Calculated properties

Crystal  Space group  Case  Method  Remark  Result
Cu3SbS4  I-43m  lattice parameters set to Na3SbS4 values  DFT (r2SCAN)  doubtful: the gap is so narrow that the bands may be inverted  hole effective mass (harmonic mean over directions) 4.699 m0
BrF3  Cmc2_1  -  PBE+D3(BJ)  -  hole effective mass (harmonic mean over directions) 2.099 m0
Mg2GeO4  P-3m1  under uniaxial strain of +0.8% in the [11-20] direction  DFT-PBE  -  hole effective mass (harmonic mean over directions) 4.481 m0; E_strain 0.213 meV/atom; uniaxial stress (+ tensile, − compressive) 0.948 GPa
Sr2AlNbO6  P4/mmm  +1.5% uniaxial strain along [100]  DFT-PBE  -  hole effective mass (harmonic mean over directions) 1.270 m0; E_strain 2.478 meV/atom; uniaxial stress (+ tensile, − compressive) 4.130 GPa